Relaxed structures from a DFT study of H on N's site at the threading edge (a-type) dislocation in GaN (P63mc)

They can include metastable forms and reference structures, such as a clean host or a free molecule. Learned potentials proposed many of the starting structures, and made any amorphous part.

The defect in the dipole's cell (Ga340HN339, charge -2), relaxed in r2SCAN:
680
Lattice="27.1075 0 -0.0001 1.6682 27.6389 -0.0003 0 0 10.3674" pbc="T T T"
Ga 19.445 0.134 0.001
Ga 16.074 0.295 0.007
Ga 26.221 0.368 0
Ga 12.669 0.525 0.005
Ga 2.527 0.561 0.002
Ga 5.921 0.713 0.003
Ga 9.28 0.703 0.004
Ga 17.826 2.921 0.002
Ga 21.128 2.873 0
Ga 24.446 2.936 -0.001
Ga 0.721 3.105 0.001
Ga 14.477 3.079 0.003
Ga 4.144 3.307 0.002
Ga 11.068 3.301 0.003
Ga 7.609 3.475 0.004
Ga 19.521 5.627 0
Ga 22.764 5.625 -0.001
Ga 18.037 8.436 0.001
Ga 21.156 8.383 0
Ga 24.284 8.416 0
Ga 27.39 8.537 0.002
Ga 14.953 8.569 0.002
Ga 3.318 8.745 0.002
Ga 11.94 8.775 0.001
Ga 16.605 11.327 -0.001
Ga 25.748 11.274 0.001
Ga 1.65 11.469 0
Ga 13.612 11.523 -0.001
Ga 3.062 14.46 -0.001
Ga 12.209 14.504 0
Ga 6.099 14.62 0
Ga 9.171 14.633 0
Ga 4.553 17.343 0.001
Ga 7.636 17.408 0.002
Ga 10.719 17.371 0.002
Ga 2.945 20.059 0
Ga 12.32 20.106 0.002
Ga 6.065 20.155 0.003
Ga 9.199 20.17 0.003
Ga 20.622 22.133 0.016
Ga 14.056 22.798 0
Ga 7.62 22.916 0.002
Ga 10.838 22.897 0.002
Ga 22.764 24.961 0.003
Ga 19.34 25.108 0.014
Ga 15.915 25.396 0.001
Ga 5.946 25.605 0.001
Ga 9.255 25.644 0.002
Ga 12.563 25.573 0.002
N 27.395 8.549 1.95
N 3.325 8.766 1.942
N 11.928 8.797 1.941
N 6.15 9.169 1.894
N 9.11 9.189 1.891
N 19.64 11.203 1.94
N 22.698 11.182 1.939
N 16.61 11.341 1.942
N 25.743 11.287 1.942
N 1.64 11.49 1.941
N 13.618 11.543 1.942
N 4.576 11.795 1.927
N 10.684 11.823 1.927
N 7.628 11.929 1.923
N 21.176 13.953 1.92
N 24.187 14.024 1.929
N 18.178 14.093 1.93
N 27.179 14.223 1.937
N 15.196 14.305 1.938
N 3.044 14.481 1.937
N 12.22 14.524 1.937
N 6.089 14.634 1.936
N 9.174 14.647 1.936
N 19.727 16.825 1.914
N 22.655 16.752 1.915
N 25.623 16.938 1.921
N 16.767 17.061 1.927
N 1.496 17.195 1.937
N 13.77 17.256 1.939
N 4.544 17.355 1.941
N 7.632 17.416 1.943
N 10.721 17.382 1.942
N 23.923 19.603 1.904
N 18.493 19.775 1.924
N 26.953 19.898 1.93
N 15.414 19.982 1.936
N 2.936 20.063 1.943
N 12.322 20.111 1.946
N 6.061 20.156 1.948
N 9.197 20.172 1.949
N 20.573 22.311 1.927
N 25.039 22.517 1.912
N 17.285 22.607 1.945
N 28.277 22.71 1.943
N 19.452 0.123 1.972
N 22.802 0.142 1.97
N 16.063 0.285 1.973
N 26.228 0.338 1.963
N 2.529 0.53 1.965
N 12.66 0.502 1.969
N 5.919 0.695 1.972
N 9.274 0.687 1.973
N 17.827 2.909 1.968
N 21.13 2.862 1.965
N 24.449 2.917 1.965
N 0.726 3.077 1.965
N 14.471 3.062 1.969
N 4.145 3.276 1.97
N 11.063 3.275 1.973
N 7.606 3.469 1.985
N 19.52 5.623 1.961
N 22.766 5.618 1.96
N 16.263 5.708 1.964
N 26.039 5.696 1.962
N 2.263 5.862 1.966
N 12.953 5.876 1.968
N 5.684 6.134 1.977
N 9.539 6.154 1.979
N 18.034 8.444 1.951
N 21.157 8.387 1.95
N 24.287 8.421 1.95
N 14.945 8.584 1.95
H 21.211 19.269 2.049
N 4.395 22.843 1.951
N 14.051 22.789 1.953
N 7.617 22.908 1.955
N 10.834 22.89 1.956
N 22.817 24.949 1.979
N 19.303 25.134 1.978
N 26.32 25.239 1.959
N 2.606 25.44 1.958
N 15.893 25.378 1.963
N 5.946 25.585 1.962
N 9.249 25.629 1.964
N 12.552 25.557 1.964
Ga 19.469 1.972 2.595
Ga 22.789 1.992 2.593
Ga 16.119 2.118 2.598
Ga 26.171 2.168 2.594
Ga 12.728 2.335 2.6
Ga 2.473 2.362 2.598
Ga 5.904 2.547 2.602
Ga 9.308 2.54 2.602
Ga 17.873 4.75 2.595
Ga 21.139 4.704 2.594
Ga 24.415 4.758 2.593
Ga 0.633 4.907 2.595
Ga 14.57 4.895 2.596
Ga 4.03 5.106 2.601
Ga 11.188 5.107 2.602
Ga 7.608 5.327 2.64
Ga 16.442 7.548 2.596
Ga 19.577 7.464 2.595
Ga 22.731 7.459 2.595
Ga 25.882 7.534 2.595
Ga 1.894 7.682 2.597
Ga 13.347 7.698 2.598
Ga 4.922 7.891 2.598
Ga 10.337 7.91 2.598
Ga 21.162 10.225 2.592
Ga 18.086 10.284 2.593
Ga 24.248 10.259 2.593
Ga 15.049 10.43 2.594
Ga 27.307 10.389 2.594
Ga 3.211 10.603 2.593
Ga 12.055 10.639 2.592
Ga 6.133 10.96 2.592
Ga 9.135 10.976 2.592
Ga 19.641 13.034 2.587
Ga 22.696 13.01 2.587
Ga 25.735 13.123 2.589
Ga 16.629 13.186 2.588
Ga 1.632 13.331 2.59
Ga 13.644 13.391 2.59
Ga 4.604 13.607 2.594
Ga 10.67 13.635 2.594
Ga 7.636 13.727 2.594
Ga 21.166 15.761 2.572
Ga 24.189 15.845 2.578
Ga 18.178 15.929 2.575
Ga 27.182 16.06 2.587
Ga 15.217 16.156 2.587
Ga 3.06 16.31 2.591
Ga 12.219 16.354 2.592
Ga 6.103 16.453 2.594
Ga 9.172 16.466 2.594
Ga 22.564 18.512 2.642
Ga 19.783 18.604 2.644
Ga 25.548 18.755 2.571
Ga 16.881 18.914 2.571
Ga 1.438 19.03 2.585
Ga 13.84 19.095 2.588
Ga 4.521 19.184 2.591
Ga 7.635 19.245 2.593
Ga 10.75 19.213 2.593
Ga 18.899 21.613 2.573
Ga 26.74 21.723 2.584
Ga 15.637 21.812 2.587
Ga 2.817 21.893 2.587
Ga 12.425 21.944 2.59
Ga 6.022 21.988 2.59
Ga 9.225 22.005 2.592
Ga 20.961 24.037 2.6
Ga 24.638 24.309 2.586
Ga 17.543 24.413 2.588
Ga 28.066 24.528 2.586
Ga 14.189 24.617 2.59
Ga 4.308 24.674 2.589
Ga 7.609 24.743 2.592
Ga 10.889 24.725 2.592
Ga 22.78 26.827 2.592
Ga 19.392 26.956 2.599
Ga 26.223 27.066 2.589
Ga 15.988 27.201 2.596
Ga 2.532 27.267 2.592
Ga 5.922 27.424 2.593
Ga 12.605 27.395 2.595
Ga 9.265 27.472 2.595
Ga 7.636 8.448 2.72
Ga 23.789 21.319 2.681
N 16.449 7.542 4.542
N 19.58 7.463 4.543
N 22.731 7.46 4.543
N 25.878 7.533 4.541
N 1.879 7.674 4.536
N 13.366 7.685 4.537
N 4.89 7.868 4.527
N 10.373 7.883 4.526
N 7.638 8.159 4.513
N 21.163 10.212 4.535
N 24.254 10.245 4.535
N 18.081 10.267 4.535
N 15.042 10.406 4.536
N 27.317 10.37 4.535
N 3.224 10.582 4.532
N 12.045 10.615 4.532
N 6.15 10.916 4.51
N 9.121 10.933 4.508
N 19.634 13.012 4.524
N 22.703 12.991 4.525
N 25.754 13.097 4.527
N 16.612 13.154 4.528
N 1.657 13.302 4.531
N 13.623 13.361 4.532
N 4.624 13.58 4.525
N 10.653 13.607 4.526
N 7.637 13.703 4.522
N 21.168 15.742 4.496
N 24.209 15.82 4.507
N 18.162 15.894 4.509
N 27.213 16.024 4.525
N 15.192 16.118 4.529
N 3.083 16.285 4.53
N 12.199 16.328 4.532
N 6.112 16.435 4.531
N 9.165 16.447 4.532
N 22.597 18.541 4.539
N 19.786 18.621 4.546
N 25.617 18.716 4.495
N 16.82 18.867 4.509
N 1.473 19.008 4.528
N 13.806 19.071 4.533
N 4.535 19.171 4.536
N 7.634 19.234 4.538
N 10.735 19.199 4.538
N 23.735 21.355 4.5
N 18.729 21.593 4.508
N 26.765 21.721 4.535
N 15.585 21.805 4.542
N 2.831 21.894 4.541
N 12.405 21.943 4.545
N 6.025 21.991 4.545
N 9.218 22.007 4.546
N 28.073 24.554 4.55
N 19.468 2.006 4.561
N 22.797 2.024 4.559
N 16.117 2.151 4.561
N 26.177 2.205 4.555
N 2.475 2.399 4.56
N 12.723 2.372 4.564
N 5.905 2.573 4.571
N 9.303 2.566 4.572
N 21.142 4.722 4.553
N 17.874 4.769 4.554
N 24.417 4.779 4.552
N 0.631 4.933 4.553
N 14.574 4.917 4.556
N 4.026 5.134 4.563
N 11.19 5.134 4.565
N 7.606 5.339 4.598
N 21.009 24.117 4.569
N 24.659 24.343 4.551
N 17.531 24.466 4.555
N 14.178 24.643 4.554
N 4.311 24.695 4.551
N 10.883 24.742 4.554
N 7.607 24.759 4.553
N 22.791 26.872 4.568
N 19.394 26.996 4.566
N 26.233 27.111 4.554
N 15.979 27.247 4.56
N 2.538 27.304 4.554
N 12.597 27.425 4.561
N 5.924 27.452 4.559
N 9.262 27.496 4.561
Ga 24.039 19.615 5.136
Ga 18.403 19.798 5.15
Ga 19.444 0.134 5.185
Ga 22.791 0.159 5.182
Ga 16.075 0.294 5.189
Ga 26.221 0.369 5.184
Ga 12.669 0.525 5.188
Ga 2.527 0.562 5.186
Ga 5.921 0.713 5.187
Ga 9.28 0.703 5.188
Ga 17.825 2.921 5.185
Ga 21.128 2.873 5.184
Ga 24.446 2.936 5.183
Ga 0.722 3.105 5.184
Ga 14.477 3.079 5.186
Ga 4.144 3.307 5.185
Ga 11.068 3.301 5.186
Ga 7.609 3.475 5.188
Ga 19.521 5.627 5.183
Ga 22.764 5.624 5.183
Ga 16.269 5.713 5.182
Ga 26.033 5.706 5.181
Ga 2.255 5.873 5.178
Ga 12.964 5.881 5.178
Ga 5.688 6.157 5.174
Ga 9.542 6.179 5.175
Ga 18.036 8.435 5.184
Ga 21.156 8.382 5.184
Ga 24.284 8.415 5.184
Ga 27.391 8.536 5.185
Ga 14.953 8.569 5.185
Ga 3.318 8.745 5.185
Ga 11.94 8.775 5.184
Ga 6.184 9.114 5.165
Ga 9.083 9.134 5.163
Ga 19.635 11.194 5.182
Ga 22.699 11.174 5.183
Ga 16.604 11.325 5.182
Ga 25.749 11.272 5.183
Ga 1.651 11.468 5.183
Ga 13.612 11.522 5.182
Ga 4.597 11.768 5.18
Ga 10.669 11.796 5.18
Ga 7.632 11.906 5.178
Ga 21.172 13.953 5.178
Ga 24.196 14.012 5.177
Ga 18.166 14.082 5.176
Ga 27.196 14.198 5.18
Ga 15.186 14.284 5.179
Ga 3.063 14.46 5.182
Ga 12.208 14.503 5.183
Ga 6.099 14.62 5.183
Ga 9.171 14.633 5.184
Ga 22.653 16.741 5.159
Ga 19.719 16.818 5.16
Ga 25.64 16.914 5.174
Ga 16.762 17.045 5.174
Ga 1.511 17.176 5.179
Ga 13.765 17.24 5.181
Ga 4.554 17.343 5.184
Ga 7.636 17.408 5.185
Ga 10.719 17.371 5.185
Ga 26.98 19.887 5.169
Ga 15.401 19.973 5.178
Ga 2.947 20.059 5.181
Ga 12.32 20.106 5.184
Ga 6.066 20.154 5.185
Ga 9.199 20.17 5.186
Ga 20.612 22.156 5.244
Ga 25.026 22.52 5.155
Ga 17.286 22.624 5.181
Ga 28.277 22.721 5.174
Ga 14.056 22.797 5.183
Ga 4.397 22.855 5.182
Ga 7.62 22.916 5.185
Ga 10.838 22.897 5.185
Ga 22.761 24.957 5.187
Ga 19.344 25.106 5.201
Ga 26.301 25.273 5.181
Ga 15.914 25.398 5.187
Ga 2.599 25.469 5.183
Ga 5.947 25.605 5.184
Ga 9.255 25.644 5.186
Ga 12.563 25.573 5.186
Ga 21.244 19.805 5.322
N 24.091 19.563 7.046
N 26.228 0.337 7.147
N 2.529 0.531 7.149
N 21.131 2.865 7.148
N 24.45 2.917 7.148
N 0.726 3.076 7.148
N 19.52 5.623 7.144
N 22.767 5.618 7.143
N 16.262 5.709 7.147
N 26.04 5.695 7.145
N 2.263 5.86 7.149
N 18.034 8.442 7.134
N 21.157 8.385 7.134
N 24.288 8.418 7.134
N 27.398 8.544 7.133
N 14.944 8.582 7.134
N 3.326 8.763 7.125
N 11.927 8.797 7.125
N 6.151 9.168 7.077
N 9.109 9.189 7.075
N 19.639 11.198 7.123
N 22.699 11.176 7.123
N 16.606 11.334 7.126
N 25.749 11.275 7.124
N 1.644 11.485 7.125
N 13.616 11.542 7.125
N 4.577 11.793 7.111
N 10.684 11.822 7.11
N 7.629 11.928 7.106
N 21.176 13.943 7.11
N 24.205 13.994 7.112
N 18.167 14.076 7.114
N 27.189 14.211 7.119
N 15.192 14.3 7.122
N 3.048 14.478 7.12
N 12.217 14.522 7.121
N 6.091 14.633 7.119
N 9.173 14.646 7.12
N 22.692 16.651 7.068
N 19.703 16.756 7.076
N 25.647 16.917 7.111
N 16.757 17.058 7.117
N 1.509 17.191 7.12
N 13.762 17.254 7.122
N 4.55 17.354 7.125
N 7.634 17.416 7.126
N 10.718 17.381 7.126
N 18.372 19.797 7.079
N 27.009 19.897 7.114
N 15.372 19.983 7.119
N 2.959 20.066 7.124
N 12.305 20.113 7.129
N 6.067 20.158 7.13
N 9.194 20.173 7.132
N 20.424 22.447 7.116
N 25.056 22.515 7.102
N 17.246 22.622 7.13
N 28.287 22.714 7.126
N 4.399 22.846 7.135
N 14.035 22.795 7.136
N 7.617 22.91 7.138
N 10.828 22.893 7.139
N 26.318 25.239 7.144
N 2.607 25.442 7.142
N 15.885 25.387 7.147
N 5.946 25.586 7.145
N 9.248 25.631 7.148
N 12.548 25.561 7.147
N 19.452 0.131 7.156
N 22.802 0.144 7.153
N 16.053 0.302 7.155
N 12.657 0.506 7.153
N 5.919 0.696 7.155
N 9.273 0.689 7.157
N 17.826 2.912 7.151
N 14.467 3.068 7.152
N 4.145 3.276 7.154
N 11.061 3.276 7.156
N 7.606 3.469 7.169
N 12.951 5.877 7.151
N 5.684 6.133 7.161
N 9.538 6.154 7.162
N 22.81 24.956 7.164
N 19.278 25.184 7.161
N 21.266 19.509 7.29
Ga 22.702 18.43 7.708
Ga 19.703 18.575 7.695
Ga 19.47 1.978 7.779
Ga 22.79 1.994 7.776
Ga 16.114 2.128 7.782
Ga 26.171 2.167 7.778
Ga 12.726 2.338 7.784
Ga 2.473 2.362 7.781
Ga 5.904 2.548 7.785
Ga 9.307 2.541 7.786
Ga 21.14 4.705 7.778
Ga 17.873 4.752 7.779
Ga 24.415 4.758 7.777
Ga 0.633 4.906 7.779
Ga 14.568 4.899 7.78
Ga 4.03 5.105 7.785
Ga 11.187 5.108 7.786
Ga 7.607 5.327 7.824
Ga 16.441 7.547 7.78
Ga 19.577 7.464 7.779
Ga 22.731 7.458 7.778
Ga 25.883 7.532 7.779
Ga 1.896 7.679 7.781
Ga 13.345 7.698 7.782
Ga 4.923 7.89 7.782
Ga 10.337 7.91 7.781
Ga 21.162 10.222 7.776
Ga 18.084 10.282 7.777
Ga 24.25 10.255 7.777
Ga 15.047 10.427 7.778
Ga 27.312 10.382 7.779
Ga 3.214 10.6 7.777
Ga 12.053 10.638 7.776
Ga 6.134 10.958 7.776
Ga 9.135 10.975 7.775
Ga 19.638 13.03 7.77
Ga 22.699 13.004 7.77
Ga 25.748 13.105 7.774
Ga 16.622 13.176 7.773
Ga 1.64 13.324 7.774
Ga 13.641 13.389 7.774
Ga 4.607 13.605 7.778
Ga 10.668 13.633 7.777
Ga 7.636 13.726 7.778
Ga 21.168 15.76 7.764
Ga 24.218 15.807 7.773
Ga 18.163 15.91 7.769
Ga 27.203 16.045 7.77
Ga 15.208 16.151 7.769
Ga 3.07 16.306 7.775
Ga 12.214 16.351 7.776
Ga 6.106 16.451 7.778
Ga 9.171 16.465 7.778
Ga 25.628 18.734 7.779
Ga 16.836 18.918 7.771
Ga 1.474 19.027 7.772
Ga 13.816 19.093 7.774
Ga 4.534 19.183 7.776
Ga 7.636 19.244 7.777
Ga 10.741 19.212 7.777
Ga 23.849 21.248 7.834
Ga 18.848 21.611 7.753
Ga 26.759 21.719 7.765
Ga 15.614 21.813 7.766
Ga 2.824 21.894 7.77
Ga 12.417 21.945 7.773
Ga 6.024 21.989 7.774
Ga 9.222 22.006 7.775
Ga 20.922 24.09 7.803
Ga 24.631 24.302 7.77
Ga 17.539 24.422 7.767
Ga 28.067 24.529 7.769
Ga 14.186 24.62 7.773
Ga 4.309 24.675 7.772
Ga 7.608 24.745 7.775
Ga 10.887 24.727 7.775
Ga 22.78 26.832 7.774
Ga 19.379 26.986 7.784
Ga 26.221 27.065 7.773
Ga 15.985 27.208 7.779
Ga 2.532 27.267 7.775
Ga 5.922 27.425 7.777
Ga 12.604 27.397 7.779
Ga 9.265 27.473 7.779
Ga 7.636 8.447 7.904
Ga 21.253 19.934 9.455
N 22.64 18.52 9.635
N 19.753 18.612 9.631
N 19.469 2.006 9.745
N 22.797 2.025 9.742
N 16.116 2.152 9.746
N 26.177 2.205 9.739
N 2.475 2.399 9.744
N 12.723 2.372 9.748
N 21.142 4.722 9.737
N 17.874 4.769 9.738
N 24.417 4.779 9.736
N 0.63 4.933 9.737
N 14.574 4.917 9.74
N 4.026 5.134 9.747
N 11.19 5.135 9.749
N 16.449 7.543 9.726
N 19.58 7.463 9.727
N 22.731 7.46 9.727
N 25.878 7.533 9.725
N 1.879 7.674 9.72
N 13.366 7.686 9.721
N 4.89 7.868 9.71
N 10.373 7.883 9.71
N 7.638 8.159 9.697
N 21.163 10.212 9.719
N 24.254 10.246 9.719
N 18.081 10.267 9.719
N 15.042 10.407 9.72
N 27.316 10.37 9.72
N 3.224 10.582 9.716
N 12.045 10.615 9.716
N 6.149 10.917 9.694
N 9.121 10.933 9.692
N 19.635 13.013 9.708
N 22.703 12.992 9.708
N 25.752 13.099 9.714
N 16.614 13.157 9.714
N 1.656 13.303 9.716
N 13.624 13.361 9.716
N 4.623 13.58 9.71
N 10.653 13.607 9.71
N 7.637 13.704 9.706
N 21.169 15.752 9.694
N 24.198 15.824 9.707
N 18.174 15.902 9.707
N 27.212 16.025 9.709
N 15.193 16.117 9.712
N 3.082 16.285 9.715
N 12.199 16.328 9.716
N 6.111 16.435 9.715
N 9.165 16.448 9.716
N 25.605 18.728 9.712
N 16.825 18.874 9.716
N 1.472 19.01 9.716
N 13.806 19.072 9.72
N 4.535 19.171 9.721
N 7.634 19.235 9.723
N 10.735 19.199 9.723
N 23.73 21.339 9.653
N 18.728 21.579 9.711
N 26.761 21.724 9.718
N 15.582 21.807 9.725
N 2.829 21.895 9.726
N 12.404 21.943 9.73
N 6.025 21.991 9.729
N 9.218 22.007 9.73
N 24.654 24.34 9.735
N 17.531 24.462 9.738
N 14.178 24.643 9.738
N 28.073 24.554 9.733
N 4.31 24.695 9.735
N 10.882 24.742 9.738
N 7.607 24.759 9.737
N 26.232 27.11 9.737
N 15.979 27.246 9.745
N 2.537 27.304 9.738
N 12.597 27.426 9.745
N 5.924 27.452 9.743
N 9.262 27.496 9.745
N 5.905 2.573 9.755
N 9.302 2.566 9.756
N 7.605 5.339 9.782
N 21.006 24.124 9.771
N 22.791 26.874 9.751
N 19.392 27 9.755
Ga 6.184 9.114 10.349
Ga 9.083 9.134 10.347
Ga 22.641 16.779 10.347
Ga 19.733 16.863 10.337
Ga 23.984 19.609 10.341
Ga 18.449 19.772 10.345
Ga 25.011 22.512 10.326
Ga 22.792 0.16 10.366
Ga 16.269 5.713 10.366
Ga 26.033 5.706 10.365
Ga 2.255 5.873 10.362
Ga 12.964 5.882 10.362
Ga 5.688 6.157 10.359
Ga 9.542 6.179 10.359
Ga 19.636 11.196 10.365
Ga 22.698 11.176 10.366
Ga 4.597 11.768 10.364
Ga 10.669 11.796 10.364
Ga 7.632 11.906 10.363
Ga 21.172 13.958 10.355
Ga 24.192 14.015 10.362
Ga 18.171 14.087 10.359
Ga 27.195 14.2 10.365
Ga 15.187 14.284 10.363
Ga 25.636 16.917 10.354
Ga 16.763 17.046 10.352
Ga 1.509 17.176 10.363
Ga 13.766 17.24 10.365
Ga 26.974 19.893 10.353
Ga 15.405 19.976 10.361
Ga 17.284 22.619 10.362
Ga 28.274 22.722 10.358
Ga 4.395 22.855 10.366
Ga 26.299 25.27 10.362
Ga 2.599 25.469 10.366
